hexagonal Ti5Si3 (P63/mcm, no. 193), Ir-for-Si substitution (IrSi) | r2SCAN meta-GGA | magnetic moment on the Ir atom 0 μ_B | relaxation volume 2.7 Å³ | minimum Ir-Ti distance 2.62 angstrom | minimum Ir-Si distance 2.88 angstrom